First-principles data

[r²SCAN] monoclinic Ge5Se3Sn2Te4 (space group No. 8), (100) in-plane biaxial strain of +3%: E_strain = 11.94 meV/atom, average in-plane stress (σ_xx + σ_yy)/2 (tensile > 0) = 2.131 GPa
[LDA] orthorhombic CaPbSr (space group No. 62), sheared by +1.2% between the [010] and [001] axes: E_strain = 0.380 meV/atom, shear stress τ = 0.306 GPa
[PBEsol] cubic BaNiO6SbSr (space group No. 216), (001) in-plane biaxial strain of +2%, no out-of-plane cell relaxation: E_strain = 9.977 meV/atom, average in-plane stress (σ_xx + σ_yy)/2 (tensile > 0) = 6.483 GPa
[MEAM (force field)] monoclinic carbon (space group No. 12), uniaxial [100] strain of +1% (remark: doubtful: it relaxed to a cell whose proportions differ from the given one's by over 8%): E_strain = 0.466 meV/atom, uniaxial stress (+ tensile, − compressive) = 3.459 GPa
[MACE-MPA-0 (machine-learned potential)] tetragonal As2CuIrLa2O2 (space group No. 115), (001) in-plane biaxial strain of -1.5%: E_strain = 3.307 meV/atom, average in-plane stress (σ_xx + σ_yy)/2 (tensile > 0) = -1.949 GPa
[PBEsol] MnTeS2 (space group R-3m), +1% biaxial strain in the (0001) plane: E_strain = 1.790 meV/atom, average in-plane stress (σ_xx + σ_yy)/2 (tensile > 0) = 1.518 GPa
[r²SCAN] tetragonal Fe6Ga2N (space group No. 123), (001) in-plane biaxial strain of +0.8% (remark: doubtful): E_strain = 1.310 meV/atom, average in-plane stress (σ_xx + σ_yy)/2 (tensile > 0) = 1.865 GPa
[MACE-MPA-0 (machine-learned potential)] trigonal Cl6CuNiRb2 (space group No. 164), (0001) in-plane biaxial strain of -1%: E_strain = 0.693 meV/atom, average in-plane stress (σ_xx + σ_yy)/2 (tensile > 0) = -0.431 GPa
[PET-OMat-S (machine-learned potential)] IrN2 (space group P21/c), -1% uniaxial strain along [010]: E_strain = 2.568 meV/atom, uniaxial stress (+ tensile, − compressive) = -8.722 GPa
[EAM (force field)] tetragonal Au4Ni3 (space group No. 139), uniaxial [100] strain of +2.4%: E_strain = 1.058 meV/atom, uniaxial stress (+ tensile, − compressive) = 0.865 GPa
[PBEsol] tetragonal Fe6GaTa (space group No. 123), [001] axis strained by +3%, remaining dimensions unchanged (remark: doubtful): E_strain = 8.240 meV/atom
[PET-MAD-S 1.6 (machine-learned potential)] hexagonal CSbV2 (space group No. 194), (0001) in-plane biaxial strain of +4.5%, no out-of-plane cell relaxation: E_strain = 58.29 meV/atom, average in-plane stress (σ_xx + σ_yy)/2 (tensile > 0) = 13.87 GPa